First-principles data

| Formula | Case | Method | Remark | O K-edge onset energy (σ = 0.25 Mb) [eV] | Spectral centroid E_c of the oxygen K-edge absorption in the range 528 to 548 eV [eV] | O K-edge XAS peak position (1st of 4 peaks) [eV] | Energy of the 2nd of 4 peaks in the O K-edge XANES [eV] | Energy of the 3rd of 4 absorption maxima at the oxygen K edge [eV] | Photon energy of the 4th of 4 absorption maxima at the oxygen K edge [eV] |
|---|---|---|---|---|---|---|---|---|---|
| low-density a-InGaZnO₄ model with ρ = 5.24 g·cm⁻³ | O atom (neighbours Ga at 1.83 Å (which has 4 O), Ga at 1.89 Å (5 O), Ga at 1.95 Å (5 O)), defect-free, quenched sample 1, 1 eV broadening, energy scale calibrated to ZnO's measured peak | r²SCAN with half a core hole | such values missed their lab check; a learned potential made the glass | 533.12 | 539.66 | 535.3 | 536.5 | 539.4 | 541.5 |